Cs2SrF4 in Pbam
functional: r2SCAN+rVV10
volume: 23.2 Å³ per atom